1. Ga8 Ta1 Te7 (space group Pm), middle dopant pair: rVV10 average DOS within approximately ±0.4 eV of the Fermi level 0.373 states/eV per atom, binding energy E_b of the defect pair (negative for attraction) -0.836 eV
2. Rb2Li2STe (space group P4mm): DFT-PBEsol Hill-averaged shear modulus G_H 13.69 GPa, Young's modulus (Voigt–Reuss–Hill average) 34.26 GPa, C11 44.45 GPa, C12 9.75 GPa, C13 15.56 GPa, C33 35.67 GPa
3. Zr2Ti6Si7Ge (space group Cm), neutral Si vacancy (site 1 of 5), 32-atom cell: hybrid DFT (HSE06) average DOS within approximately ±0.4 eV of the Fermi level 0.389 states/eV per atom
4. Hf6 In2 N1 (0001) surface (space group P-3m1), t_film = 20.4 Å: DFT-PBEsol surface energy γ 1.89 J m-2
5. N2 Nb3 (0001) surface (space group R-3c), t_film = 10.3 Å: LDA (VWN) (remark: doubtful: it includes the strain energy of another functional's geometry) surface energy γ 2.90 J m-2
6. Fe2 Np1 Si2 (100) surface (space group I4/mmm), t_film = 7.8 Å: DFT (r2SCAN) (remark: doubtful: the cell isn't fully relaxed) E_vac − E_F 3.98 eV
7. Mo2 Nb2 S3 Se5 (space group P3m1), Ta(Nb) defect (site 2 of 2), site fraction 1/6: GFN1-xTB (tight binding) (remark: doubtful: it relaxed to a cell whose proportions differ from the given one's by over 8%) average DOS within approximately ±0.4 eV of the Fermi level 0.580 states/eV per atom
8. Cu2 Ni3 (10-11) surface (space group R-3m), t_film = 8.5 Å: DFT (r2SCAN) surface energy γ 2.22 J m-2
9. S1 Zn2 Zr4 (100) surface (space group C2/m), t_film = 13.3 Å: DFT (LDA) (remark: doubtful: it includes the strain energy of another functional's geometry) surface energy γ 2.13 J m-2
10. Cs2 O3 Sn2 (space group R-3m), neutral Va(Sn) defect, relative to the pure elements, supercell of 28 atoms: rVV10 (remark: doubtful: it includes the strain energy of another functional's geometry) formation energy E_f 4.33 eV
11. Au2 Bi1 Sn1 (100) surface (space group Pmmn), t_film = 8.8 Å: hybrid DFT (HSE06) (remark: doubtful: it includes the strain energy of another functional's geometry) surface energy γ 0.61 J m-2
12. Mg1 O6 Pd3 (space group Cmmm), Li(Mg) defect, site fraction 1/4: r²SCAN+D3(BJ)-ATM (remark: doubtful) total spin magnetic moment of the cell 0.256 μ_B, largest on-site spin moment 0.054 μ_B